DFT results

## SrFe2Sb2 [I4/mmm, tetragonal]
r²SCAN results
net spin moment: 0.00 μB/atom

## Li2CrCl2F2 [Fdd2]
r2SCAN+U results
net spin moment: 0.00 μB/atom

## ScTa2Au2 [I4/mmm, tetragonal]
r²SCAN results
net spin moment: 0.00 μB/atom

## NaTe [Im-3m]
GGA-PBE results
net spin moment: 0.00 μB/atom

## FeCrO3 [R3c]
r²SCAN results
net spin moment: 0.00 μB/atom

## LaNiP [I41md, tetragonal]
GGA-PBE results
net spin moment: 0.00 μB/atom

## rhombohedral TmOF
r²SCAN results
remark: 4f moments left out
net spin moment: 0.00 μB/atom

## Cs2HgSn [P3121, trigonal]
r²SCAN results
net spin moment: 0.00 μB/atom

## Rb2NiFeO4 [Pc]
r2SCAN+U results
net spin moment: 0.25 μB/atom

## NaFePdF6 [R3, rhombohedral]
r2SCAN+U results
net spin moment: 0.00 μB/atom

## sodium trivanadate [P21/m, monoclinic]
r2SCAN+U results
net spin moment: 0.00 μB/atom

## RbFeF3 [C2/c, monoclinic]
r2SCAN+U results
remark: the magnetic order is undecided
net spin moment: 0.80 μB/atom
observed: RbFeF3 (phase not stated): saturation moment per atom 0.103 μB (1.46 K, weak spontaneous moment)

## ScGa2 [Cmmm]
r²SCAN results
net spin moment: 0.00 μB/atom

## TiFeBe2Ge [I4/mmm, tetragonal]
r²SCAN results
net spin moment: 0.48 μB/atom

## BaIn2Se4 [Cccm, orthorhombic]
r²SCAN results
net spin moment: 0.00 μB/atom

## LiCd2AlS4 [Pm, monoclinic]
HSEsol results
net spin moment: 0.00 μB/atom

## Bi2Mg2Ti2O9 [Pbam, orthorhombic]
r²SCAN results
net spin moment: 0.00 μB/atom

## Ti3VNi4Sn4 [P-43m]
r²SCAN results
net spin moment: 0.08 μB/atom

## CrNbF6 [P4/mmm, tetragonal]
r2SCAN+U results
net spin moment: 0.20 μB/atom

## MnWO4 [I41md]
PBE+U results
net spin moment: 0.00 μB/atom

## Ca3Rh2Be2Si4 [Immm]
r²SCAN results
net spin moment: 0.00 μB/atom

## Mg2SnS4 [I-42m, tetragonal]
r²SCAN results
net spin moment: 0.00 μB/atom

## RbCrSe [P4/nmm, tetragonal]
r²SCAN results
net spin moment: 0.00 μB/atom

## YNi4Sn [P6/mmm, hexagonal]
r²SCAN results
net spin moment: 0.10 μB/atom

## CaCrP [Pnma]
r²SCAN results
net spin moment: 0.00 μB/atom

## Mg4Au2P3 [R-3m, rhombohedral]
r²SCAN results
net spin moment: 0.00 μB/atom

## LiMg2Si [Fm-3m, cubic]
GGA-PBE results
net spin moment: 0.00 μB/atom

## B2 silver(I) chloride
r²SCAN results
net spin moment: 0.00 μB/atom

## U2Be [P6/mmm, hexagonal]
r²SCAN results
net spin moment: 0.00 μB/atom

## cesium chloride [Cmmm, orthorhombic]
GGA-PBE results
net spin moment: 0.00 μB/atom

## NbVO5 [Cm, monoclinic]
r²SCAN results
net spin moment: 0.00 μB/atom

## NiBe2 [I4/mmm]
r²SCAN results
net spin moment: 0.12 μB/atom